Q: What does r2SCAN meta-GGA give for AlGa6As7 in I-4m2?
A: The mean atomic volume is 23 Å^3/atom.